Simulation summary

crystal  space group  system  method  remark  result
beta-Si3N4  P63/m  vacancy of Si next to interstitial H, net spin 0 μB at charge -1 and 1 μB at charge -2, in a metastable form at charge -1  HISS  one charge is never the lowest (negative U); such barriers missed their lab check, and real ones can be far lower  Marcus capture barrier (hole capture at charge -2) 0.33 eV
zinc-blende SiC  -  Au substitutional on Si (AuSi), total magnetic moment 3 μB for q = 0 and 2 μB for q = -1  hybrid DFT (HSE06)  the spin is unsure; such barriers missed their lab check, and real ones can be far lower  Marcus capture barrier (electron capture at charge 0) 0.11 eV; classical capture barrier from the configuration-coordinate curves (hole capture at charge -1) 2.04 eV; Marcus capture barrier (hole capture at charge -1) 1.96 eV
Si  -  Te–Au complex (TeSi–AuSi), total magnetic moment 1 μB for q = 0 and 0 μB for q = -1  DFT (r2SCAN)  from an extrapolated curve; such barriers missed their lab check, and real ones can be far lower  Marcus capture barrier (electron capture at charge 0) 0.01 eV; Marcus capture barrier (hole capture at charge -1) 0.72 eV
monoclinic ZrO2  -  Sr substitutional on Zr (SrZr), total magnetic moment 1 μB for q = -1 and 0 μB for q = -2  DFT (r2SCAN)  one charge is never the lowest (negative U); from an extrapolated curve; such barriers missed their lab check, and real ones can be far lower  Marcus capture barrier (electron capture at charge -1) 1.36 eV
GaN  -  F–vacancy complex (F(i)–V(Ga)), total magnetic moment 1 μB for q = +1 and 2 μB for q = 0  HISS  the spin is unsure; may be a broken-symmetry spin state; the same atoms are lower as another defect; other motions may carry the capture; such barriers missed their lab check, and real ones can be far lower  Marcus capture barrier (electron capture at charge +1) 0.99 eV
m-HfO2  -  O–H complex (O(i)–H(i)), μ_tot(q = +1) = 0 μB, μ_tot(q = 0) = 1 μB, q = 0 in a metastable atomic configuration  DD-r2SCAN  a lower electronic state was found; one charge is never the lowest (negative U); the host also self-traps holes; from an extrapolated curve; such barriers missed their lab check, and real ones can be far lower  Marcus capture barrier (hole capture at charge 0) 0.02 eV
ordered Hf0.5Zr0.5O2  Pc  O self-interstitial (O(i)), total magnetic moment 0 μB for q = 0 and 1 μB for q = -1  hybrid DFT (HSE06)  a lower electronic state was found; one charge is never the lowest (negative U); the host also self-traps holes; from an extrapolated curve; such barriers missed their lab check, and real ones can be far lower  Marcus capture barrier (hole capture at charge -1) 0.02 eV